Q: What does r2SCAN+rVV10 give for P-3m1 Ta2C(0001) on P21/c La2SiO5(010)?
A: The shortest distance across the interface is 2.09 angstrom and the interfacial dipole is 2.39 eV.

Q: What does r2SCAN+rVV10 give for WS$_2$(0001) covered by BaBr$_2$(001)?
A: The work of separation is 0.279 J m-2, the shortest distance across the interface is 3.27 angstrom and the interfacial dipole is 0.308 eV.

Task: estimate the r2SCAN+rVV10 result for InN(11-20) covered by CdSiAs$_2$(101).
Answer: work of separation 1.06 J m-2, shortest distance across the interface 1.94 angstrom and interfacial dipole 0.250 eV

Q: What does r2SCAN+rVV10 give for Pnma PtSi(101) on Cmcm ScGe(111)?
A: The work of separation is 2.53 J m-2, the shortest distance across the interface is 2.41 angstrom and the work function of PtSi minus that of ScGe is 0.906 eV.

Task: estimate the r2SCAN+rVV10 result for CuBSe$_2$(101) covered by Nb$_3$Te$_4$(10-10).
Answer: shortest distance across the interface 2.57 angstrom and interfacial dipole -0.761 eV

Task: estimate the r2SCAN+rVV10 result for Ta-terminated Ta$_2$AlC(0001) with an In(101) overlayer.
Answer: work of separation 3.13 J m-2, work of adhesion (lesser of the work of separation and twice the metal surface energy) 1.03 J m-2, contact angle 0 degrees and interfacial spacing d 2.40 angstrom

Q: What does r2SCAN+rVV10 with HSE06 band edges give for ZrSe$_3$(001) grown on t-ZrO$_2$(100), coincidence cell 2?
A: The valence band offset of ZrSe$_3$ with respect to ZrO$_2$ is 0.852 eV and the conduction band offset of ZrSe$_3$ with respect to ZrO$_2$ is -3.89 eV.

Q: What does r2SCAN+rVV10 with HSE06 band edges give for NaCl(100) grown on SnO$_2$(100), coincidence cell 2?
A: The valence band offset of NaCl with respect to SnO$_2$ is 0.548 eV and the conduction band offset of NaCl with respect to SnO$_2$ is 4.38 eV.

Task: estimate the r2SCAN+rVV10 result for Fm-3m SrF2(110) on Pmc21 AlInN2(100) [wurtzite (11-20)].
Answer: work of separation 1.05 J m-2, shortest distance across the interface 1.78 angstrom and interfacial dipole -2.60 eV

Q: What does HSE06 with r2SCAN's spin-orbit shift give for the 2D heterostructure MgBr$_2$/PbBi$_2$Te$_4$?
A: The calculated E$_g$(MgBr$_2$) is 5.90 eV.

Task: estimate the r2SCAN+rVV10 result for MgPd(100) covered by PtSn(10-11).
Answer: work of separation 2.89 J m-2, shortest distance across the interface 2.60 angstrom and work function of PtSn minus that of MgPd 0.259 eV

Task: estimate the r2SCAN+rVV10 result for Ba$_2$MgWO$_6$(100) covered by Au(100), coincidence cell 2 (remark: this method failed a lab check: work of separation).
Answer: work of separation 0.929 J m-2

Task: estimate the r2SCAN+rVV10 result for V(100) covered by CrB(010).
Answer: work of separation 7.06 J m-2, shortest distance across the interface 2.24 angstrom and work function of CrB minus that of V 0.228 eV

Task: estimate the r2SCAN+rVV10 with HSE06 band edges result for Pm-3m K3OI(100) on P-43m Cu3VS4(100).
Answer: valence band offset of K$_3$OI with respect to Cu$_3$VS$_4$ 0.593 eV and conduction band offset of K$_3$OI with respect to Cu$_3$VS$_4$ 0.947 eV

Task: estimate the r2SCAN with HSE06 band edges result for the HfN/CdZnTe$_2$(001) interface (remark: this method failed a lab check: a barrier's change between two contacts on one III–V crystal; this method failed a lab check: a barrier's change between two nitrides or other such compounds on Si or Ge).
Answer: n-type barrier height 0.937 eV and p-type barrier height 0.540 eV

Q: What does a dielectric-dependent hybrid with spin–orbit coupling give for β-Al0.75In0.25GaO3/β-Al0.5In0.5GaO3 on β-Al0.75In0.25GaO3(010)?
A: The conduction band offset of β-Al$_{0.5}$In$_{0.5}$GaO$_3$ with respect to β-Al$_{0.75}$In$_{0.25}$GaO$_3$ is -0.636 eV, the calculated E$_g$(β-Al$_{0.75}$In$_{0.25}$GaO$_3$) is 5.55 eV and the calculated E$_g$(β-Al$_{0.5}$In$_{0.5}$GaO$_3$) is 4.70 eV.